Calculated properties

According to r²SCAN, Ga₂Al₂BiAs₃ (Fmm2) (remark: doubtful: it includes the strain energy of another functional's geometry) has a ΔE_mix vs. P4̄m2 GaAlBi₂ and P4̄m2 GaAlAs₂ of 38.74 meV per atom.